DFT results

Q: What does r2SCAN+rVV10 give for anatase TiO$_{2}$ (101) (bulk I41/amd, free-standing slab, 6 cation layers) (2×1, no adsorbates, 1 Sr_Ti + 1 V_O / 39 Å², dopants in the outermost cation layer) (remark: not checked against measurements; includes a lasting rearrangement of the host)?
A: The average bond-vector distortion on doping, cation layer 1 counted from the dopant side is 0.87 Å, the average bond-vector distortion on doping, cation layer 2 counted from the dopant side is 0.12 Å, the average bond-vector distortion on doping, cation layer 3 counted from the dopant side is 0.05 Å, the average bond-vector distortion on doping, cation layer 4 counted from the dopant side is 0.02 Å, the average bond-vector distortion on doping, cation layer 5 counted from the dopant side is 0.01 Å and the average bond-vector distortion on doping, cation layer 6 counted from the dopant side is 0.01 Å.